VGa2F4 in I4/mmm was studied in GGA-PBEsol (remark: doubtful), where its avg. NN distance at the Ga site (9 neighbors) equals 3.009 angstrom.